First-principles data

| crystal | system | method | remark | result |
|---|---|---|---|---|
| unsupported 6-cation-layer Hf₀.₅Zr₀.₅O₂ (110) slab cleaved from the tetragonal P42/nmc phase | indexed on a 3.6 × 3.6 × 5.2 Å cell, Hf and Zr in alternate planes, with 1 HCl taken up on each face per 26 Å² cell | r2SCAN+rVV10 | not checked against measurements; it may have no barrier to the lower form; sensitive to the arrangement of H; only metastable | magnitude of the difference between its faces' vacuum levels 0.01 eV; change in ionisation energy from the bare film (from the bulk band edge, mean of both faces) -0.40 eV |
| m-HfO₂ (001) slab in vacuum (P21/c, 6 cation layers) | with 1 HCl taken up on each face per 26 Å² cell | r2SCAN+rVV10 | not checked against measurements; sensitive to the arrangement of H | magnitude of the difference between its faces' vacuum levels 0.00 eV; change in ionisation energy from the bare film (from the bulk band edge, mean of both faces) 0.12 eV |
| m-ZrO₂ (011) slab in vacuum (P21/c, 8 cation layers) | with 4 H2O taken up on each face per 38 Å² cell | LDA on r2SCAN+rVV10 geometries | not checked against measurements; some molecules are loosely bound and turn easily; sensitive to the arrangement of H | magnitude of the difference between its faces' vacuum levels 0.01 eV |
| a free-standing (10-10) film of 6 cation layers cut from wurtzite (P63mc) AlN | 2×1 cell, with 2 HCl taken up on each face per 31 Å² cell | PBEsol on r2SCAN+rVV10 geometries | not checked against measurements; sensitive to the arrangement of H | magnitude of the difference between its faces' vacuum levels 0.00 eV |